{"compound": "B4C", "space_group": "Cm", "system": "interstitial Cu", "method": "HSE06 hybrid DFT", "nearest-neighbour Cu–B distance, charge state +1 [angstrom]": 1.98, "nearest-neighbour Cu–B distance, charge state -1 [angstrom]": 1.94}